Simulation summary

We ran DFT (LDA) on Si8C7Ge [Pm] and found that its density of states within about 0.4 eV of the Fermi level is 0.081 states/eV per atom.
We ran rSCAN on Ruddlesden–Popper Sr3V2O7 (uniaxial strain ε = +2% along [001]) and found that its density of states within about 0.4 eV of the Fermi level is 0.308 states/eV per atom.
When Be2NiZnAl2 [No. 6] (under 12 GPa) is calculated with RPBE, the density of states within about 0.4 eV of the Fermi level is 0.299 states/eV per atom.
We ran rSCAN on Fe7CoPdNi5 [No. 99] and found that its density of states within about 0.4 eV of the Fermi level is 0.665 states/eV per atom, its spin polarisation near the Fermi level is -59.76 % and its largest spin moment on one atom is 2.962 μB.